## HgZn2O3 [P3m1], on the lattice of CdZn2O3
r²SCAN results
average nearest-neighbour interatomic distance: 1.981 Å
avg. NN distance at the Hg site (4 neighbors): 2.230 Å

## cubic Ca₂SnZrO₆ [Fm3̄m, #225], keeping the Pb₂SnZrO₆ lattice
r²SCAN results
average nearest-neighbour interatomic distance: 2.219 Å
avg. NN distance at the Ca site (12 neighbors): 2.910 Å

## ZnSnN2 [R3m], on the lattice of ZnGeN2
PBEsol results
average nearest-neighbour interatomic distance: 1.929 Å
avg. NN distance at the Sn site (4 neighbors): 2.001 Å

## orthorhombic Ag₂NiGeO₄ [Pmm2, #25], (001) in-plane biaxial strain of +2%, no out-of-plane cell relaxation
PBEsol results
average nearest-neighbour interatomic distance: 2.041 Å
smallest first-neighbour distance of oxygen: 1.865 Å
maximum first-shell bond length around oxygen: 2.008 Å

## rhombohedral Li₂TaNbO₆ [R3, #146], [0001], [11̄00] shear strain component = +1.2%
PBE results
average nearest-neighbour interatomic distance: 1.958 Å
smallest first-neighbour distance of oxygen: 1.899 Å
maximum first-shell bond length around oxygen: 2.373 Å

## hexagonal Ti₃SeS₂ [P6̄m2, #187], uniaxial ε_[0001] = +1%, ε⊥ = 0
PBE results
average nearest-neighbour interatomic distance: 2.514 Å
smallest first-neighbour distance of sulfur: 2.494 Å
maximum first-shell bond length around sulfur: 2.505 Å

## trigonal magnesium arsenide [P3̄m1, #164], keeping the Mg₃P₂ lattice
PBEsol results
average nearest-neighbour interatomic distance: 2.594 Å
avg. NN distance at the As site (7 neighbors): 2.674 Å

## monoclinic SnCd₂SeTe₂ [Cm, #8], keeping the SnGe₂SeTe₂ lattice
PBE results
average nearest-neighbour interatomic distance: 2.940 Å
avg. NN distance at the Cd site (6 neighbors): 3.028 Å

## orthorhombic Pd₂GeSi [Pmc2₁, #26], (001) in-plane biaxial strain of +3%, no out-of-plane cell relaxation
PBEsol results
average nearest-neighbour interatomic distance: 2.472 Å
smallest first-neighbour distance of silicon: 2.431 Å
maximum first-shell bond length around silicon: 2.936 Å

## WSe2, sheet
PBEsol results
average nearest-neighbour interatomic distance: 2.525 Å
thickness d from the bottommost to the topmost atom: 3.351 Å
lattice parameter a: 3.272 Å
avg. NN distance at the W site (6 neighbors): 2.525 Å

## orthorhombic WMo₃Ni₂Pt₂ [Pmm2, #25], keeping the WMo₃Ir₂Pt₂ lattice
PBEsol results
average nearest-neighbour interatomic distance: 2.720 Å
avg. NN distance at the Ni site (12 neighbors): 2.745 Å

## In₃GaTe₄, 2D sheet, under an in-plane biaxial strain of -3%
PBE results
average nearest-neighbour interatomic distance: 2.738 Å
thickness d from the bottommost to the topmost atom: 5.709 Å
smallest first-neighbour distance of indium: 2.655 Å
maximum first-shell bond length around indium: 2.856 Å

## rhombohedral Ga₃Al₂PAs₄ [R3m, #160], uniaxial ε_[0001] = +2%, ε⊥ = 0
PBE results
average nearest-neighbour interatomic distance: 2.466 Å
smallest first-neighbour distance of phosphorus: 2.417 Å
maximum first-shell bond length around phosphorus: 2.451 Å

## rhombohedral Ru₃WO₈ [R3̄, #148], (0001) in-plane biaxial strain of +2.4%, no out-of-plane cell relaxation
PBEsol results
average nearest-neighbour interatomic distance: 2.004 Å
smallest first-neighbour distance of tungsten: 1.990 Å
maximum first-shell bond length around tungsten: 1.990 Å

## monoclinic Cs₄P₂S₅ [Cm, #8], keeping the Cs₄V₂S₅ lattice
PBEsol results
average nearest-neighbour interatomic distance: 2.625 Å
avg. NN distance at the P site (3 neighbors): 2.142 Å

## zirconium thallium carbide MAX phase, (112̄0) in-plane biaxial strain of +3%, no out-of-plane cell relaxation
PBEsol results
average nearest-neighbour interatomic distance: 2.537 Å
smallest first-neighbour distance of carbon: 2.298 Å
maximum first-shell bond length around carbon: 2.333 Å

## orthorhombic rubidium tetrachlorocuprate [Cmce, #64], (001) in-plane biaxial strain of +2%, no out-of-plane cell relaxation
PBEsol results
average nearest-neighbour interatomic distance: 2.593 Å
smallest first-neighbour distance of rubidium: 3.315 Å
maximum first-shell bond length around rubidium: 3.572 Å

## ZrSSe, 2D sheet, under an in-plane biaxial strain of -1.6%
PBEsol results
average nearest-neighbour interatomic distance: 2.578 Å
thickness d from the bottommost to the topmost atom: 3.081 Å
smallest first-neighbour distance of zirconium: 2.531 Å
maximum first-shell bond length around zirconium: 2.672 Å

## NbSnSe₂Te₂, 2D sheet, under an in-plane biaxial strain of +1.2%
PBE results
average nearest-neighbour interatomic distance: 2.699 Å
thickness d from the bottommost to the topmost atom: 3.233 Å
smallest first-neighbour distance of selenium: 2.486 Å
maximum first-shell bond length around selenium: 2.571 Å

## CdZnSeTe [R3m], on the lattice of HgZnSeTe
PBE results
average nearest-neighbour interatomic distance: 2.648 Å
avg. NN distance at the Cd site (4 neighbors): 2.767 Å

## rhombohedral Ga₂AsSb [R3m, #160], uniaxial ε_[0001] = +4.5%, ε⊥ = 0
r²SCAN results
average nearest-neighbour interatomic distance: 2.568 Å
smallest first-neighbour distance of antimony: 2.623 Å
maximum first-shell bond length around antimony: 2.750 Å

## hexagonal ZrTa₈AlC₆ [P6̄m2, #187], (0001) in-plane biaxial strain of +1.6%, no out-of-plane cell relaxation
PBEsol results
average nearest-neighbour interatomic distance: 2.304 Å
smallest first-neighbour distance of aluminum: 2.890 Å
maximum first-shell bond length around aluminum: 3.162 Å

## Zn3B2Ge3C2 [P-6m2], on the lattice of Hg3B2Ge3C2
PBE results
average nearest-neighbour interatomic distance: 2.149 Å
mean first-shell distance at the Zn site: 3.245 Å

## monoclinic Ge₄SSe₂Te [Pm, #6], uniaxial ε_[001] = +4.5%, ε⊥ = 0
rev-vdW-DF2 results
average nearest-neighbour interatomic distance: 2.562 Å
smallest first-neighbour distance of sulfur: 2.413 Å
maximum first-shell bond length around sulfur: 2.525 Å